DFT results

Ba3Bi4O12 [Im-3], neutral O vacancy, 38-atom cell / SG4 / density of states within about 0.4 eV of the Fermi energy 0.092 states/eV per atom
ZrMn2Pd9 [P4/mmm], Cd substituting for Pd (site 4 of 4), 1 in 18 / BEEF-vdW / density of states within about 0.4 eV of the Fermi energy 0.547 states/eV per atom / spin polarisation near the Fermi level 13.29 % / net spin magnetisation per cell 16.93 μ_B / highest spin magnetic moment among all atomic sites 3.920 μ_B